Computed values

GGA-PBE run on anti-CdI2-type Ti₂O(112̄0) slab, 7.4 Å thick film finished: average nearest-neighbor distance = 2.034 Å, slab thickness d between the centres of the outermost atoms = 5.779 Å, separation of the closest pair of atoms = 1.969 Å